- Fe<sub>4</sub>RhIr in C2/m: r2SCAN + spin-orbit coupling orbital magnetic moment of rhodium with spins along [301] 0.067 μ_B, orbital magnetic moment of iridium with spins along [301] 0.107 μ_B, local orbital moment on Rh with [0.07 0 1] as the spin quantisation axis 0.071 μ_B, local orbital moment on Ir with [0.07 0 1] as the spin quantisation axis 0.123 μ_B
- ScFeP in Pnma: r²SCAN magnon stiffness 739 meV Å², exchange stiffness A 14 pJ/m